Simulation summary

Calculations on the gas-phase reaction Al(CH3CH(CH2)CH3)Cl2 → AlHCl2 + CH3C(CH2)CH3 with ωB97M-V//PBE0-D3(BJ) (remark: this method missed its lab check on main-group barriers) yield an activation enthalpy at 298 K (one step) of 118.5 kJ/mol.

Calculations on the aqueous cleavage of the Al-O bond of AlF2(H2O)-OAl(OH)2(H2O) (a cluster model of Al2O3) by HCl (3 further explicit waters, etchant at 1 mol/L, its parts already together, a path on which the metal first binds the new group) with ωB97M-V/SMD//B3LYP-D4 (remark: this method missed its lab check; the metal has fewer neighbors than in many solids, so may react far more easily than its film; the metal may hold too few waters; ωB97M-V's barriers on metals are below measured ones; forms with a further bridge, which can be much lower, were left out) yield a gas-phase electronic part of the Gibbs energy barrier at 25 °C of 44.4 kJ/mol, a continuum solvation part of the Gibbs energy barrier at 25 °C of -3.9 kJ/mol, a zero-point part of the Gibbs energy barrier at 25 °C of 1.5 kJ/mol, a thermal enthalpy part of the Gibbs energy barrier at 25 °C of -2.1 kJ/mol and an entropic (-TΔS) part of the Gibbs energy barrier at 25 °C of 4.8 kJ/mol.

Calculations on the reaction O-AlMeCl* + H2O → O-AlCl(OH)* + CH4 (co-reactant's ligand exchange; following O-H* + AlMe2Cl → O-AlMeCl* + CH4; the grafted Al is bonded to one O and one OH of the surface) on amorphous InGaZnO4 surface with an OH density of 6.9 nm⁻² (cell cross-section 1.16 nm² parallel to the surface) with HSE06-D3(BJ)//r²SCAN+rVV10 (remark: r2SCAN+rVV10 missed its lab check on barriers; a higher saddle may lie on the way; one patch of a glass that a learned potential made; other bonds change too; the barrier may be largely the molecule's release from another site) yield an activation barrier (from the adsorbed state) of 1.29 eV, a transition-state energy (relative to the separated reactants) of 0.48 eV, a reverse barrier (from the adsorbed products) of 2.11 eV and an overall barrier (largest rise from any state to a later one, desorption included) of 1.29 eV.

Calculations on a C atom (bonded to 2 O and C) of intact adsorbed CF3COOH on hydroxylated α-Al2O3(0001) slab carrying 15.3 bridging OH groups per square nanometer of surface (surface coverage 0.73 nm⁻²) with r²SCAN ΔSCF on r²SCAN+rVV10 geometries (remark: not checked against measurements; partly dissociated, with a bond stretched by over 18%; less sure, as electrons probably drifted into a level that the hole pulls down) yield a core-level C 1s binding-energy shift (relative to C bonded to 2 O and C in gaseous CF3COOH) of -2.79 eV and a final-state (screening) part of the C 1s shift (relative to C bonded to 2 O and C in gaseous CF3COOH) of -1.28 eV.